DFT results

- CaBi2Te4 (R-3m, #166), temperature: 600, bands: hse06, doping: 21: Boltzmann transport with scattering in proportion to the density of states (r²SCAN's bands fitted to HSE06's, with spin-orbit coupling) S (p-type, 10²¹ cm⁻³, 600 K, 1/τ ∝ DOS) -24 uV/K
- ordered Mg0.5Cd0.25Zn0.25S (I-42m, #121): Boltzmann transport with scattering in proportion to the density of states (r²SCAN's bands fitted to HSE06's, with spin-orbit coupling) S (p-type, 10²¹ cm⁻³, 600 K, 1/τ ∝ DOS) 108 uV/K